Computed values

Ca3HfTiMnO9 [No. 156]
functional: mBJ
remark: doubtful
electron effective mass: 1.02 m_e

Ba4Hf3O10 [No. 139]
functional: mBJ
electron effective mass: 0.58 m_e

RbAgSiF6 [P312]
functional: r²SCAN
electron effective mass: 0.69 m_e

As2O3 [P63mc]
functional: TM
electron effective mass: 0.67 m_e

Sn4H8N2S2 [No. 15], +2% biaxial strain in the (001) plane
functional: rVV10
electron effective mass: 0.62 m_e

MgZnSe2 [No. 160], +0.8% biaxial strain in the (10-10) plane
functional: r²SCAN
electron effective mass: 0.16 m_e

KCoO2 [No. 166]
functional: LDA
electron effective mass: 1.25 m_e

W3MoS8 [No. 44]
functional: r²SCAN+rVV10
remark: doubtful
electron effective mass: 0.58 m_e